Simulation summary

Within r²SCAN+rVV10//rev-vdW-DF2, Ru(acac)3* → Ru(acac)2* + acac* on Al-precovered Ru(0001) (13.2 Al/nm²) (1.59 nm² cell, acac: acetylacetonate) (remark: the same calculation in rev-vdW-DF2 missed its lab check on clean surfaces' barriers; the surface itself rearranges; the search may have missed a lower arrangement of the layer; DFT didn't follow the whole path) is found to have an activation energy (Ea) relative to the adsorbed reactant state of 0.43 eV and an apparent activation energy relative to the gas-phase reactant of -2.48 eV.
the reaction H2O2* → 2 OH* on Ir(111) precovered with 1.9 hfac per nm² (1.61 nm² cell, hfac: hexafluoroacetylacetonate) was studied in RPBE//rev-vdW-DF2 (remark: an adsorbed state may be short-lived; the saddle has no imaginary mode on a rigid slab; the saddle is mainly another motion than the bond's breaking; the reactant is unbound in this method, so this means little), where its activation energy (Ea) relative to the adsorbed reactant state equals 0.06 eV.
loss of one H atom from adsorbed CH₃CH to the surface, forming CH₃C* and H*, on Al-terminated NiAl(100) was studied in rev-vdW-DF2 (remark: this method missed its lab check), where its activation energy (Ea) relative to the adsorbed reactant state equals 1.40 eV.
the reaction CHCHCHCHCHCH* → CHCHCHCCHCH* + H* on Rh(100) was studied in optB88-vdW//rev-vdW-DF2 (remark: the same calculation in rev-vdW-DF2 missed its lab check), where its activation energy (Ea) relative to the adsorbed reactant state equals 0.61 eV.
Within r²SCAN+rVV10//rev-vdW-DF2, HCOOH(ads) → CHOH(ads) + O(ads) on Mo(110) at an O precoverage of 6.2 nm⁻² (surface cell area 1.12 nm²) (remark: the same calculation in rev-vdW-DF2 missed its lab check on clean surfaces' barriers; the barrier may be too high, as the path starts above the reactants' lowest state) is found to have an activation energy (Ea) relative to the adsorbed reactant state of 0.48 eV.
Within rev-vdW-DF2, the reaction HfCpCl2* → HfCl2* + (Cp)* on Hf/N-terminated HfN(100) (remark: this method missed its lab check; a much lower path may exist; DFT didn't follow the whole path) is found to have an activation energy (Ea) relative to the adsorbed reactant state of 1.34 eV.
the Si₂Cl₆* → 2SiCl₃* step on Si-terminated CoSi₂(111) + 8.1 Cl/nm² (surface cell area 1.12 nm²) was studied in RPBE//rev-vdW-DF2 (remark: the surface itself rearranges; the barrier may be too high, as the path starts above the reactants' lowest state; the layer rearranges into a higher form than its reference, and a lower one may exist; only an estimate, as no saddle converged; further bonds break past the saddle; the reactant is unbound in this method, so this means little), where its activation energy (Ea) relative to the adsorbed reactant state equals 8.51 eV.
the reaction AlI3* → AlI2* + I* on Al-terminated θ-CuAl2(001) precovered with 1.1 iPr-amd per nm² (1.83 nm² cell, iPr-amd: N,N'-diisopropylacetamidinate) was studied in r²SCAN+rVV10//rev-vdW-DF2 (remark: the same calculation in rev-vdW-DF2 missed its lab check on clean surfaces' barriers; the surface itself rearranges; the layer rearranges into a higher form than its reference, and a lower one may exist), where its activation energy (Ea) relative to the adsorbed reactant state equals 0.22 eV and its apparent activation energy relative to the gas-phase reactant equals -2.10 eV.